At the r2SCAN+rVV10 level, CsLi2(NH2)3 (Cmcm) shows an average Bader charge of Cs of 0.83 e, an average Bader charge of Li of 0.88 e, an average Bader charge of N of -1.41 e and an average Bader charge of H of 0.27 e.

According to r²SCAN, Hf3Zr2 (Cmcm) has an average Bader charge of Hf of -0.28 e and an average Bader charge of Zr of 0.42 e.

According to r²SCAN, La₃ScO₆ (Cmc2₁, #36) has an average Bader charge of La of 2.13 e, an average Bader charge of Sc of 1.96 e and an average Bader charge of O of -1.39 e.

At the r2SCAN+rVV10 level, LaYS₃ (lanthanum yttrium sulfide) (P2₁/m, #11) shows an average Bader charge of La of 1.93 e, an average Bader charge of Y of 2.02 e and an average Bader charge of S of -1.32 e.

According to r²SCAN, Sc₄Co₃Ga (P4/mmm, #123) has an average Bader charge of Sc of 1.44 e, an average Bader charge of Co of -1.42 e and an average Bader charge of Ga of -1.50 e.

At the r²SCAN level, LaAu2Zn (Cmcm) shows an average Bader charge of La of 1.65 e, an average Bader charge of Au of -0.93 e and an average Bader charge of Zn of 0.22 e.

At the r²SCAN level, SrMgPH (R-3m) shows an average Bader charge of Sr of 1.49 e, an average Bader charge of Mg of 1.61 e, an average Bader charge of P of -2.32 e and an average Bader charge of H of -0.77 e.

According to r2SCAN+rVV10, La2PtTe (R-3m) has an average Bader charge of La of 1.57 e, an average Bader charge of Pt of -1.85 e and an average Bader charge of Te of -1.29 e.

At the r2SCAN+U level, Tl₂MoCl₂F₄ (C2/m, #12) shows an average Bader charge of Tl of 0.85 e, an average Bader charge of Mo of 2.46 e, an average Bader charge of Cl of -0.64 e and an average Bader charge of F of -0.72 e.

According to r2SCAN+rVV10, C₇H₂Cl₃N (P2₁/c, #14) has an average Bader charge of C of 0.28 e, an average Bader charge of H of 0.13 e, an average Bader charge of N of -1.61 e and an average Bader charge of Cl of -0.19 e.

According to r²SCAN, Ac₄RhIr₂ (C2/m, #12) has an average Bader charge of Ac of 1.36 e, an average Bader charge of Rh of -1.42 e and an average Bader charge of Ir of -2.00 e.

According to r2SCAN+rVV10, Sb₃O₂F₅ (P2/c, #13) has an average Bader charge of Sb of 2.14 e, an average Bader charge of O of -1.28 e and an average Bader charge of F of -0.77 e.

At the r2SCAN+rVV10 level, BaCdP (C2/m, #12) shows an average Bader charge of Ba of 1.29 e, an average Bader charge of Cd of 0.12 e and an average Bader charge of P of -1.42 e.

According to r²SCAN, LuCoSi (Pnma, #62) has an average Bader charge of Lu of 1.56 e, an average Bader charge of Co of -0.75 e and an average Bader charge of Si of -0.80 e.

According to r2SCAN+U, Sr₇Mn₄O₁₂ (P2₁/c, #14) has an average Bader charge of Sr of 1.58 e, an average Bader charge of Mn of 1.41 e and an average Bader charge of O of -1.39 e.

According to r²SCAN, YNbSn (P4/nmm, #129) has an average Bader charge of Y of 1.52 e, an average Bader charge of Nb of 0.30 e and an average Bader charge of Sn of -1.82 e.

According to r²SCAN, ZrMo₆S₈ (R3̄, #148) has an average Bader charge of Zr of 2.11 e, an average Bader charge of Mo of 0.95 e and an average Bader charge of S of -0.98 e.

At the r²SCAN level, NaRhGeO4 (Imma) shows an average Bader charge of Na of 0.88 e, an average Bader charge of Rh of 1.32 e, an average Bader charge of Ge of 2.45 e and an average Bader charge of O of -1.16 e.

At the r²SCAN level, LaAuAl₄Ge₂ (R3̄m, #166) shows an average Bader charge of La of 1.48 e, an average Bader charge of Au of -4.04 e, an average Bader charge of Al of 1.81 e and an average Bader charge of Ge of -2.34 e.

According to r²SCAN, Mn₃Pd₄Sn (I4/mmm, #139) has an average Bader charge of Mn of 0.82 e, an average Bader charge of Pd of -0.72 e and an average Bader charge of Sn of 0.42 e.

At the r²SCAN level, Li₂Pt(OH)₆ (lithium hexahydroxyplatinate) (P2₁/c, #14) shows an average Bader charge of Li of 0.90 e, an average Bader charge of Pt of 1.67 e, an average Bader charge of O of -1.18 e and an average Bader charge of H of 0.60 e.

According to r2SCAN+rVV10, PtH₂Cl₆ (C2/c, #15) has an average Bader charge of Pt of 1.05 e, an average Bader charge of H of 0.36 e and an average Bader charge of Cl of -0.29 e.

At the r2SCAN+rVV10 level, CsRbGd₂S₄ (P6̄m2, #187) shows an average Bader charge of Cs of 0.78 e, an average Bader charge of Rb of 0.80 e, an average Bader charge of Gd of 1.94 e and an average Bader charge of S of -1.37 e.

According to r2SCAN+rVV10, RbMgRhCl6 (P312) has an average Bader charge of Rb of 0.89 e, an average Bader charge of Mg of 1.73 e, an average Bader charge of Rh of 1.04 e and an average Bader charge of Cl of -0.61 e.